Simulation summary

adsorbate reaction HCl* + O* ⟶ OH* + Cl* on the (110) surface of molybdenum by RPBE//rev-vdW-DF2 (remark: not checked against measurements) => reaction energy (each species adsorbed separately) -1.16 eV
decomposition of adsorbed Al(CH3)2 to adsorbed Al(CH3) and adsorbed CH3 on the Ru(10-11) surface by r2SCAN+rVV10//rev-vdW-DF2 (remark: this method puts whole depositions too far uphill) => reaction energy (each species adsorbed separately) -1.00 eV